DFT results

Si: the Si(001) surface with 3 O added, structure 81b8e0 by PBEsol => net change in energy since the start -0.37 eV